DFT results

crystal; space group; case; theory; remark; result
β-Si3N4; P63/m; O on N's site next to a vacancy of N, charge +1, spin 1/2, on the N site with 3 Si at a mean 1.73 Å and the N site with 3 Si at a mean 1.74 Å, about Cs symmetry, nucleus: N with 3 Si at 1.71 to 1.73 Å, 2.79 Å from the atom with the most spin; PBEsol on HSE06 geometries; this charge is never the stable one; "¹⁴N Fermi contact hyperfine constant 23.7 MHz; ¹⁴N dipolar HFCC A_dip (A∥ = A_iso + 2A_dip) 6.41 MHz; ¹⁴N nuclear quadrupole coupling constant -1.54 MHz; Voronoi atomic spin population ρ 0.124 electrons"
O vacancy in amorphous In–Zn–O with a cation ratio In:Zn of 1:1; -; 162-atom sample no. 1; HISS; "a learned potential made the glass; not checked against measurements; corrected for the glass's own relaxation"; E_m (long-range, from the deepest site), q = +2 1.37 eV
amorphous SiO₂ surface bearing 4.1 OH groups per nm²; -; "reaction O-[C3H9Si]* + WCl5 → O-WCl4* + [C3H9Si]Cl at a full inhibitor layer of (dimethylamino)trimethylsilane (bound by SiMe3(NMe2) + H* → SiC3H9* + C2H7N; 2.8 per nm²), 1.45 nm² cell"; optB88-vdW//r2SCAN+rVV10; "not checked against measurements; one patch of a glass that a learned potential made; the slab has a lower form"; "apparent activation energy relative to the separated reactants 1.14 eV; energy barrier with respect to the adsorbed state 1.87 eV; reaction energy with the products still adsorbed, referenced to the separated reactants 0.37 eV; reaction energy from the separated reactants to the separated products 0.11 eV"
pristine p(2×2)-reconstructed Si(100) with buckled dimers; -; "Cl atom (in Cl2Nb; bonded to Nb; one of 2 alike) of reacted NbCl5 (split into Cl2Nb (on Si) and 3 × Cl (on Si)), coverage 0.85 per nm²"; r2SCAN ΔSCF on r2SCAN+rVV10 geometries; "not checked against measurements; other products may be lower; less sure, as electrons probably drifted into a level that the hole pulls down"; "Cl 2p3/2 binding energy shift relative to the average over inequivalent Cl atoms bonded to Nb in gas-phase NbCl₅ -2.03 eV; final-state (screening) part of the Cl 2p3/2 shift (relative to Cl bonded to Nb in gaseous NbCl5, the mean over its unlike such atoms) -1.91 eV"
N-doped amorphous In-Zn-O (one N_O, In:Zn = 1:2); -; at an O site originally bonded to Zn at 1.92 Å, Zn at 1.99 Å, Zn at 2.06 Å, In at 2.28 Å; DD-PBE0; "a learned potential made the glass; not checked against measurements, and a related check on crystals missed; a single hole may be bound too weakly; one site in one model"; "donor level (+1/0) below E_c 0.31 eV; acceptor level (0/-1) below E_c 0.67 eV; donor level (+1/0) above E_v 2.42 eV; acceptor level (0/-1) above E_v 2.06 eV"
reaction Ta((CH3)3CN)(N(CH3)2)2(NH)* → Ta((CH3)3CN)(N(CH3)2)2N* + H* on N-terminated ε-TaN(10-11); -; -; rev-vdW-DF2; -; "breaking N-H bond distance at the TS 1.44 angstrom; magnitude of the TS imaginary frequency with the slab atoms held fixed 1384 cm-1; transition-state net Bader charge of the adsorbate -1.20 e; E_ZPE(TS) − E_ZPE(IS) -0.16 eV"
m-hafnia; -; N at an interstitial site, in its lowest form at each charge; hybrid DFT (HSE06); "the supercell may bias an open shell's anisotropy; not checked against measurements"; "rate of change of the formation energy with equibiaxial tensile strain in (001), charge +2, Fermi level at the top of the valence band -103 meV/%; dE^f/dε under [100] uniaxial tension, charge state +2, E_F = E_V 7 meV/%"
single W adatom on Zn(1 ML, pseudomorphic)/Cu(111); -; -; transition-state theory on r2SCAN+rVV10; "not checked against measurements; the adatom is metastable, as it's lower once it enters or rearranges the surface; functionals disagree on its spin; the added element's arrangement is assumed"; "hopping rate per path in the easiest direction at 25 °C 150000 s⁻¹; hopping rate per path in the easiest direction at 100 °C 4.9e+06 s⁻¹; hopping rate per path in the easiest direction at 250 °C 2.6e+08 s⁻¹; hopping rate per path in the easiest direction at 400 °C 2.4e+09 s⁻¹"
gas-phase reaction [NiI2]2 → 2 NiI2; -; -; a collision-limit estimate on ωB97M-V//PBE0-D3(BJ); "not checked against measurements; spin-contaminated; a ground state's spin is unsure"; "log10 of the upper limit to the high-pressure-limit rate constant (s⁻¹) at 200 °C 3.2; log10 of the upper limit to the high-pressure-limit rate constant (s⁻¹) at 300 °C 5.8; log10 of the upper limit to the high-pressure-limit rate constant (s⁻¹) at 400 °C 7.6"
Cl⁻ + BCl₂(NH₃)⁺ ion-pair channel of gas-phase BCl₃(NH₃) under electron impact; -; -; r2SCAN-D4//ωB97X-D3(BJ); not checked against measurements; thermodynamic energy threshold E_thr at 0 K 6.95 eV
gaseous ZnEt(OSiMe3); -; name: ethyl(trimethylsiloxo)zinc; B2GP-PLYP-D3(BJ)//ωB97X-D3(BJ); not checked against measurements; "vertical ionization potential 9.73 eV; IE_ad 8.67 eV"
Mo((CH3)3CN)2 adsorbed on Mo(110); -; -; rev-vdW-DF2; "this method missed its lab check; a ligand is bound by another atom than usual"; formation energy referenced to solid Mo and gas-phase CH₄, NH₃ and H₂ 2.88 eV
anatase TiO₂ supercell of 8 formula units with 1 In and 1 Sb substituting for Ti; -; lowest arrangement found, stress-free, space group P1; DFT (PBEsol); not checked against measurements; "frequency of the lowest optical mode at Γ in the 24-atom cell without LO-TO splitting 46 cm-1; max. optical phonon freq. at Γ (24-atom cell, no NAC) 812 cm-1"
gaseous Ni(MeCp)F⁺; -; doublet, cation of: fluoro(methylcyclopentadienyl)nickel; ωB97X-D3(BJ); -; "shortest centre–ligand Ni–C bond distance 2.093 angstrom; longest Ni–C distance from the central atom to a ligand 2.157 angstrom; Ni–F interatomic distance 1.709 angstrom; F-Ni-MeCp angle 148 degrees"
amorphous In-Ga-Zn oxide (In:Ga:Zn = 2:2:1); -; "O atom (of a hydroxyl; neighbours Ga at 1.86 Å (which has 4 O), In at 2.31 Å (6 O), Zn at 2.39 Å (5 O); H at 0.973 Å; 0.97 Å from the defect) at interstitial H (charge +1; as a hydroxyl; nearest metals Ga at 2.4 Å, In at 2.5 Å, Zn at 2.8 Å, Ga at 2.9 Å and In at 3.4 Å), 1 eV broadening, energy scale calibrated to ZnO's measured peak"; LAK with a full core hole on r2SCAN geometries; "not checked against measurements; a learned potential made the glass"; "O K-edge XANES peak height (absolute cross section, peak 1 of 3) 1.32 Mb; O K-edge absorption cross section at the 2nd of 3 peaks 0.83 Mb; oxygen K-edge X-ray absorption cross section at peak 3 of 3 0.89 Mb"
reaction Ru(acac)3* → Ru(CH3C(O)CHC(CH2)O)(acac)2* + H* on Ru(0001) precovered with 3.8 NH per nm²; -; 1.59 nm² cell, acac: acetylacetonate; harmonic transition-state theory on RPBE//rev-vdW-DF2; "any barrier to entering the layer is left out; may be too fast, as any rise to the separated fragments isn't counted"; log10 of the probability of reaction per impinging gas molecule at 300 °C, provided the layer does not block it -29.4